DFT results

With r2SCAN meta-GGA, we obtain for MnCo5Pt6 (space group P2/m) an absolute local spin moment on Mn including SOC of 3.87 μ_B, an absolute local spin moment on Co including SOC of 2.21 μ_B, an absolute local spin moment on Pt including SOC of 0.35 μ_B and a net spin moment with SOC of 16.42 μB per formula unit.
Calculations on Tl2Np2O7 (space group C2/m) with r²SCAN+U yield an absolute local spin moment on Np including SOC of 0.81 μ_B.
Calculations on FePt3 (space group I4/mmm) with r2SCAN meta-GGA yield an absolute local spin moment on Fe including SOC of 3.47 μ_B, an absolute local spin moment on Pt including SOC of 0.28 μ_B and a net spin moment with SOC of 4.15 μB per formula unit.
With r2SCAN meta-GGA, we obtain for K2Cr2US6 (space group C2/m) an absolute local spin moment on Cr including SOC of 2.85 μ_B, an absolute local spin moment on U including SOC of 1.74 μ_B and a net spin moment with SOC of 7.88 μB per formula unit.
With r²SCAN+rVV10, we obtain for HgUI4 (space group C2/c) an absolute local spin moment on U including SOC of 1.95 μ_B.
Calculations on Na2CeNpN4 (space group P2/m) with r2SCAN meta-GGA yield an absolute local spin moment on Np including SOC of 0.99 μ_B.
With r²SCAN+U+rVV10, we obtain for TlAgMnCl5 (space group P-1) an absolute local spin moment on Ag including SOC of 0.27 μ_B and an absolute local spin moment on Mn including SOC of 4.34 μ_B.
With r²SCAN+U, we obtain for CsHgUBr6 (space group P-31c) an absolute local spin moment on U including SOC of 1.17 μ_B.
Calculations on YbPd (space group Pm-3m) with r2SCAN meta-GGA yield an absolute local spin moment on Yb including SOC of 0.21 μ_B.
With r²SCAN+rVV10, we obtain for Rb3LiPu2Se6 (space group C2/m) an absolute local spin moment on Pu including SOC of 3.99 μ_B and a net spin moment with SOC of 7.75 μB per formula unit.
Calculations on RbAgPuTe3 (space group Cmcm) with r²SCAN+rVV10 yield an absolute local spin moment on Pu including SOC of 4.36 μ_B.
Calculations on TiNb2Bi (space group Cmcm) with r2SCAN meta-GGA yield an absolute local spin moment on Ti including SOC of 0.84 μ_B.